DFT results

Compound, Case, Theory, Remark, Result
Ir self-diffusion along the coincidence interface of Ir(111) with N-terminated TiN(111), "matched at 16:13 surface cells, rotated by 13.9°, TiN strained by 0.8% and 0.8%", r2SCAN, this method missed its lab check; an idealized interface, migration barrier of the Ir vacancy (along [-101]) 1.86 eV; migration barrier of the Ir vacancy (along [1-21]) 1.86 eV; migration barrier of the Ir self-interstitial (along [-101]) 1.64 eV; migration barrier of the Ir self-interstitial (along [1-21]) 1.64 eV
Ir self-diffusion along the Σ9 (221)[1-10] symmetric tilt grain boundary in fcc Ir, -, r2SCAN, this method missed its lab check, migration barrier of the Ir vacancy (along [1-10]) 1.43 eV; migration barrier of the Ir vacancy (along [11-4]) 1.56 eV; migration barrier of the Ir self-interstitial (along [1-10]) 1.47 eV; migration barrier of the Ir self-interstitial (along [11-4]) 1.90 eV
Ir self-diffusion along the coherent interface of Ir(111) with Ru(0001), "matched at 1:1 surface cells, rotated by 0°, Ru strained by 0.5% and 0.5%", PBEsol, the same calculation in r2SCAN missed its lab check; an idealized interface, migration barrier of the Ir vacancy (along [-101]) 2.73 eV; migration barrier of the Ir vacancy (along [1-21]) 2.73 eV
Ir self-diffusion along the coincidence interface of Ir(111) with N-terminated WC-type TaN(0001), "matched at 16:13 surface cells, rotated by 13.9°, TaN strained by 2.7% and 2.7%", r2SCAN, this method missed its lab check; an idealized interface, migration barrier of the Ir vacancy (along [-101]) 1.77 eV; migration barrier of the Ir vacancy (along [1-21]) 1.77 eV; migration barrier of the Ir self-interstitial (along [-101]) 1.94 eV; migration barrier of the Ir self-interstitial (along [1-21]) 1.94 eV